Compound & Symmetry & System & Method & Result & experiment \\
\hline
(110) tetragonal Ga2SiS surface & I-42d & - & r2SCAN & E_vac − E_VBM 5.33 eV & - \\
CuInSiS4 & I-4 & temperature: 300, mass of: Cu, mass: 300.0 & Boltzmann equation in r²SCAN, with Cu's mass set to 300 & share of κ_lat due to interband phonon tunnelling at 300 K (r2SCAN, Boltzmann equation, mass substitution on one element) 2.23 %; 4-phonon to total scattering rate ratio τ_4ph⁻¹/τ_tot⁻¹ for heat-carrying modes with one element's mass rescaled (phonon BTE, r2SCAN, 300 K) 13.0 %; phonon MFP at 50% κL accumulation at 300 K from the r2SCAN BTE with the atomic mass of one element modified 411.7 nm; a-axis lattice thermal conductivity κ_lat at 300 K with mass substitution on one element (r2SCAN, phonon BTE) 3.00 W/(m·K); b-direction κph at 300 K from the Peierls–Boltzmann equation at the r²SCAN level, with one element assigned a different atomic mass 3.00 W/(m·K); c-axis lattice thermal conductivity at 300 K from the Boltzmann transport equation in r2SCAN with the atomic mass of one element altered 3.54 W/(m·K) & - \\
rhombohedral DyOF & R-3m & - & HSE06+D3 & ρ_calc 8.57 g/cm³; signed distance to the hull of all other phases (positive above) -39 meV/atom & DyOF (phase not stated): density = 8.18 g/cm³ \\
orthorhombic AgHg2InS4 & Pmn21 & - & r²SCAN, at 0 K, by one route & Psp 53.1 μC/cm2 & - \\
orthorhombic BaAg2Zn3 & Cmcm & - & r2SCAN & ΔHf -0.20 eV atom⁻¹ & - \\
triclinic CrTi2O5 & P-1 & - & Boltzmann equation in r²SCAN+U & coherence fraction κC/κL at 300 K (r2SCAN+U, BTE) 3.63 %; mean relative phonon linewidth at 300 K (r2SCAN+U) 1.1 % & - \\
LaOSe & Cmce & - & HSE06+D3, of the electrons alone, at long wavelengths & refractive index (RI) 2.517; optical anisotropy Δn 0.488 & - \\
GeSi7 & P-43m & - & r2SCAN & lattice thermal conductivity along the most conductive direction at 300 K (BTE, r2SCAN) 68.61 W/(m·K) & - \\
(114) orthorhombic La2NiN3 surface & Immm & - & r2SCAN & workfunction 2.56 eV & - \\
Al2CS & I-42d & - & HISS & computed HISS band gap 2.98 eV; computed excess of the smallest direct bandgap over the fundamental bandgap at the HISS level 0.00 eV & - \\
monoclinic Cu2CdSnTeS3 & Cm & - & r2SCAN & κL along a at 300 K (BTE, r2SCAN) 4.73 W/(m·K); b-axis κl at T = 300 K obtained by solving the BTE with the r²SCAN functional 4.36 W/(m·K); c-axis κ_lat at 300 K from first-principles Boltzmann transport (r²SCAN) 4.19 W/(m·K); phonon mean-free-path at a normalised accumulated thermal conductivity of 0.5 at 300 K (Peierls–Boltzmann equation, r²SCAN) 108.7 nm; mean κ_lat at 300 K with no phonon–isotope scattering (r2SCAN phonon BTE) 4.38 W/(m·K); 4ph scattering rate Γ_4ph normalised by the total rate for heat-carrying modes at 300 K (BTE with r2SCAN force constants) 17.4 % & - \\
trigonal MgGeTeO6 & P-31c & - & DD-RSH-CAM with spin-orbit coupling & computed energy band gap 6.64 eV & - \\